{"compound": "FeMnLiO4", "space_group": "No. 74", "method": "r²SCAN+U", "rms displacement along one axis at 298 K (Li) [Å]": 0.103, "rms displacement along one axis at 298 K (Mn) [Å]": 0.058, "rms displacement along one axis at 298 K (Fe) [Å]": 0.070, "rms displacement along one axis at 298 K (O) [Å]": 0.070}
{"compound": "PdP2 (palladium diphosphide)", "space_group": "No. 205", "method": "DFT (r2SCAN)", "rms displacement along one axis at 298 K (Pd) [Å]": 0.055, "rms displacement along one axis at 298 K (P) [Å]": 0.062}
{"compound": "PtCeBa2O6", "space_group": "No. 225", "method": "DFT (r2SCAN)", "rms displacement along one axis at 298 K (Ba) [Å]": 0.089, "rms displacement along one axis at 298 K (Ce) [Å]": 0.058, "rms displacement along one axis at 298 K (Pt) [Å]": 0.051, "rms displacement along one axis at 298 K (O) [Å]": 0.098}
{"compound": "luzonite-type In0.25Ga0.75P", "space_group": "No. 215", "method": "DFT (r2SCAN)", "rms displacement along one axis at 298 K (In) [Å]": 0.088, "rms displacement along one axis at 298 K (Ga) [Å]": 0.086, "rms displacement along one axis at 298 K (P) [Å]": 0.081}
{"compound": "BaSb2B2O7", "space_group": "No. 155", "method": "DFT (r2SCAN)", "rms displacement along one axis at 298 K (Ba) [Å]": 0.108, "rms displacement along one axis at 298 K (Sb) [Å]": 0.084, "rms displacement along one axis at 298 K (B) [Å]": 0.084, "rms displacement along one axis at 298 K (O) [Å]": 0.112}
{"compound": "Ni2Ge3O8", "space_group": "No. 12", "method": "r²SCAN+U", "rms displacement along one axis at 298 K (Ni) [Å]": 0.066, "rms displacement along one axis at 298 K (Ge) [Å]": 0.058, "rms displacement along one axis at 298 K (O) [Å]": 0.068}
{"compound": "BeCdSe2", "space_group": "No. 122", "method": "DFT (r2SCAN)", "rms displacement along one axis at 298 K (Cd) [Å]": 0.117, "rms displacement along one axis at 298 K (Be) [Å]": 0.104, "rms displacement along one axis at 298 K (Se) [Å]": 0.094}
{"compound": "AuSb2Xe2F12", "space_group": "No. 2", "method": "r²SCAN+rVV10", "rms displacement along one axis at 298 K (Au) [Å]": 0.149, "rms displacement along one axis at 298 K (Sb) [Å]": 0.148, "rms displacement along one axis at 298 K (Xe) [Å]": 0.170, "rms displacement along one axis at 298 K (F) [Å]": 0.191}